{"formula": "ScFeCo2Sb2", "sg": "Pmn21, #31", "case": "palladium-for-cobalt substitution (next to 1 Fe, 4 Sb and 3 Sc), 1 in every 8 substituted", "xc": "r²SCAN+rVV10", "N(E) within ~0.4 eV of E_F [states/eV per atom]": 0.451, "degree of spin polarisation around E_F [%]": 37.82, "total magnetization of the cell [μB]": 13.06, "maximum site-projected spin moment [μB]": 3.155}
{"formula": "Sr4Sb3", "sg": "I-43d, #220", "xc": "rMS-RPBEl", "N(E) within ~0.4 eV of E_F [states/eV per atom]": 0.779}
{"formula": "ordered TaNiGe0.5Si0.5", "sg": "Pmc21, #26", "case": "aluminum-for-silicon substitution, 1 in every 4 substituted", "xc": "DFT-HSE06", "N(E) within ~0.4 eV of E_F [states/eV per atom]": 0.410}
{"formula": "NbWMoS6", "sg": "P3m1, #156", "case": "arsenic-for-sulfur substitution (site 1 of 6), 1 in every 24 substituted", "xc": "r²SCAN+D3(BJ)", "N(E) within ~0.4 eV of E_F [states/eV per atom]": 0.263}